Simulation summary

## amorphous InGaZnO4 with a low mass density of 4.75 g cm⁻³, Ga atom (bonded to 4 O at 1.82 to 1.95 Å), pristine structure from quench run 6
HSE06 on r²SCAN geometries results
remark: such values missed their lab check; a learned potential made the glass
gallium-71 quadrupolar coupling C_Q: -24.1 MHz